Simulation summary

Formula & Symmetry & Case & Functional & Result \\
\hline
yttrium orthoniobate (YNbO$_{4}$) & No. 119 & +2% uniaxial strain along [110], other dimensions held & DFT (PBEsol) & nearest-neighbor distance averaged over all atoms 2.018 angstrom; min. Y–1NN distance 2.161 angstrom; largest Y–ligand distance in the first coordination shell 2.161 angstrom \\
hafnium diboride (HfB$_{2}$) & No. 191 & on the lattice of TiB2 & DFT (PBE) & nearest-neighbor distance averaged over all atoms 1.961 angstrom; Hf-site bond length averaged over the 12 nearest neighbours 2.380 angstrom \\
C15 ZrV$_{2}$ & No. 227 & +2.4% biaxial strain in the (001) plane, other dimensions held & r2SCAN meta-GGA & nearest-neighbor distance averaged over all atoms 2.766 angstrom; min. Zr–1NN distance 3.053 angstrom; largest Zr–ligand distance in the first coordination shell 3.226 angstrom \\
O3-potassium chromium disulfide & - & on the lattice of KTiS2 & DFT (PBE) & nearest-neighbor distance averaged over all atoms 2.643 angstrom; Cr-site bond length averaged over the 6 nearest neighbours 2.463 angstrom \\
bismuth scandium oxide (BiScO$_{3}$) & No. 156 & - & DFT (PBE) & nearest-neighbor distance averaged over all atoms 2.224 angstrom; lattice parameter along the a axis 3.588 angstrom; lattice constant c 6.185 angstrom; Bi-site bond length averaged over the 7 nearest neighbours 2.483 angstrom \\
Heusler Co$_{2}$MnGa & - & +4.5% uniaxial strain along [110], other dimensions held & DFT (PBEsol) & nearest-neighbor distance averaged over all atoms 2.438 angstrom; min. Co–1NN distance 2.437 angstrom; largest Co–ligand distance in the first coordination shell 2.515 angstrom \\
HfSSe & No. 156 & +2% biaxial strain in the (0001) plane, other dimensions held & PBE+D3(BJ) & nearest-neighbor distance averaged over all atoms 2.595 angstrom; min. Hf–1NN distance 2.550 angstrom; largest Hf–ligand distance in the first coordination shell 2.685 angstrom \\
Li2NbBiO6 & R-3 & +2.4% biaxial strain in the (0001) plane, other dimensions held & DFT (PBEsol) & nearest-neighbor distance averaged over all atoms 2.013 angstrom; min. Li–1NN distance 2.025 angstrom; largest Li–ligand distance in the first coordination shell 2.025 angstrom \\
LaPd$_{3}$ & No. 221 & on the lattice of ScPd3 & DFT (PBE) & nearest-neighbor distance averaged over all atoms 2.835 angstrom; La-site bond length averaged over the 12 nearest neighbours 2.835 angstrom \\
GST-124 (GeSb$_{2}$Te$_{4}$) & - & two-dimensional (2D) nanosheet, +1% uniaxial strain in its plane, at right angles to a shortest lattice vector, other dimensions held & r2SCAN meta-GGA & nearest-neighbor distance averaged over all atoms 2.972 angstrom; height difference Δz between the highest and lowest atoms 11.09 angstrom; min. Te–1NN distance 2.818 angstrom; largest Te–ligand distance in the first coordination shell 3.333 angstrom \\
Zn$_{3}$SSe$_{2}$ & No. 36 & -4.5% biaxial strain in the (100) plane, other dimensions held & r2SCAN meta-GGA & nearest-neighbor distance averaged over all atoms 2.304 angstrom; min. S–1NN distance 2.265 angstrom; largest S–ligand distance in the first coordination shell 2.273 angstrom \\
cubic RbPbBr3 & Pm-3m & on the lattice of CsPbBr3 & DFT (PBEsol) & nearest-neighbor distance averaged over all atoms 3.185 angstrom; Rb-site bond length averaged over the 12 nearest neighbours 4.160 angstrom \\
RuCo3Si4 & R3 & +4.5% biaxial strain in the (10-10) plane, other dimensions held & DFT (PBEsol) & nearest-neighbor distance averaged over all atoms 2.335 angstrom; min. Ru–1NN distance 2.385 angstrom; largest Ru–ligand distance in the first coordination shell 2.909 angstrom \\
InGaS2 & - & sheet, on the lattice of InGaSe2 & DFT (PBE) & nearest-neighbor distance averaged over all atoms 2.510 angstrom; height difference Δz between the highest and lowest atoms 4.771 angstrom; S-site bond length averaged over the 3 nearest neighbours 2.510 angstrom \\
Ba$_{2}$CaTi$_{3}$O$_{9}$ & No. 65 & +3.6% shear strain between [001] and [100] & DFT (PBEsol) & nearest-neighbor distance averaged over all atoms 2.111 angstrom; min. Ti–1NN distance 1.942 angstrom; largest Ti–ligand distance in the first coordination shell 1.998 angstrom \\
LaLuGeI$_{2}$ & - & two-dimensional (2D) nanosheet, +2.4% biaxial strain in its plane & DFT (PBEsol) & nearest-neighbor distance averaged over all atoms 3.037 angstrom; height difference Δz between the highest and lowest atoms 6.997 angstrom; min. Ge–1NN distance 2.895 angstrom; largest Ge–ligand distance in the first coordination shell 3.015 angstrom \\
Au3AsS3 & R3c & on the lattice of Ag3AsS3 & DFT (PBEsol) & nearest-neighbor distance averaged over all atoms 2.311 angstrom; Au-site bond length averaged over the 3 nearest neighbours 2.595 angstrom \\
KBiTi2O6 & Pmm2 & on the lattice of KBiHf2O6 & DFT (PBE) & nearest-neighbor distance averaged over all atoms 2.049 angstrom; Ti-site bond length averaged over the 6 nearest neighbours 2.105 angstrom \\
GeBiGa$_{3}$Te$_{7}$ & No. 156 & on the lattice of GeBiSb3Te7 & rVV10 & nearest-neighbor distance averaged over all atoms 2.978 angstrom; Ga-site bond length averaged over the 6 nearest neighbours 3.036 angstrom \\
MgZn$_{5}$Se$_{3}$Te$_{3}$ & No. 156 & +1.12% shear strain between [11-20] and [0001] & DFT (PBEsol) & nearest-neighbor distance averaged over all atoms 2.500 angstrom; min. Se–1NN distance 2.438 angstrom; largest Se–ligand distance in the first coordination shell 2.554 angstrom \\
In5AsSb4 & Imm2 & on the lattice of Ga5AsSb4 & DFT (PBE) & nearest-neighbor distance averaged over all atoms 2.616 angstrom; In-site bond length averaged over the 4 nearest neighbours 2.657 angstrom \\
Pb$_{3}$Ge$_{5}$ & No. 25 & on the lattice of Sn3Ge5 & r2SCAN meta-GGA & nearest-neighbor distance averaged over all atoms 2.544 angstrom; Pb-site bond length averaged over the 4 nearest neighbours 2.716 angstrom \\
H2TiTeO6 & R-3 & on the lattice of H2HfTeO6 & r2SCAN meta-GGA & nearest-neighbor distance averaged over all atoms 1.583 angstrom; Ti-site bond length averaged over the 6 nearest neighbours 2.014 angstrom \\
AuCdSn$_{2}$ & No. 164 & +3% biaxial strain in the (10-10) plane, other dimensions held & DFT (PBEsol) & nearest-neighbor distance averaged over all atoms 2.867 angstrom; min. Sn–1NN distance 2.860 angstrom; largest Sn–ligand distance in the first coordination shell 3.161 angstrom \\
HfTiTaN$_{3}$ & No. 164 & +1.5% biaxial strain in the (0001) plane, other dimensions held & DFT-LDA & nearest-neighbor distance averaged over all atoms 2.176 angstrom; min. Ta–1NN distance 2.177 angstrom; largest Ta–ligand distance in the first coordination shell 2.202 angstrom \\
Cd$_{3}$SeTe$_{2}$ & No. 44 & +1.2% shear strain between [010] and [100] & DFT (PBEsol) & nearest-neighbor distance averaged over all atoms 2.690 angstrom; min. Cd–1NN distance 2.634 angstrom; largest Cd–ligand distance in the first coordination shell 2.803 angstrom \\
TaMoS$_{4}$ & - & two-dimensional (2D) nanosheet & DFT (PBE) & nearest-neighbor distance averaged over all atoms 2.436 angstrom; height difference Δz between the highest and lowest atoms 3.123 angstrom; lattice parameter along the a axis 3.276 angstrom; lattice constant b 5.679 angstrom; S-site bond length averaged over the 3 nearest neighbours 2.447 angstrom \\
tetragonal lithium indate & - & +3% biaxial strain in the (001) plane, other dimensions held & DFT (PBEsol) & nearest-neighbor distance averaged over all atoms 2.180 angstrom; min. Li–1NN distance 2.240 angstrom; largest Li–ligand distance in the first coordination shell 2.474 angstrom \\
tetragonal barium iron arsenide & - & +1.6% uniaxial strain along [001], other dimensions held & DFT (PBEsol) & nearest-neighbor distance averaged over all atoms 2.508 angstrom; min. Ba–1NN distance 3.368 angstrom; largest Ba–ligand distance in the first coordination shell 4.343 angstrom \\
tetragonal zirconium oxide sulfide & No. 129 & +2% biaxial strain in the (001) plane, other dimensions held & DFT (PBE) & nearest-neighbor distance averaged over all atoms 2.404 angstrom; min. O–1NN distance 2.224 angstrom; largest O–ligand distance in the first coordination shell 2.224 angstrom \\
nickelous oxide (NiO) & - & two-dimensional (2D) nanosheet & DFT (PBEsol) & nearest-neighbor distance averaged over all atoms 1.885 angstrom; height difference Δz between the highest and lowest atoms 0.064 angstrom; lattice parameter along the a axis 3.770 angstrom; Ni-site bond length averaged over the 4 nearest neighbours 1.885 angstrom \\
Cu2O & Pn-3m & +2.4% biaxial strain in the (001) plane, other dimensions held & DFT (PBEsol) & nearest-neighbor distance averaged over all atoms 1.869 angstrom; min. Cu–1NN distance 1.869 angstrom; largest Cu–ligand distance in the first coordination shell 1.869 angstrom \\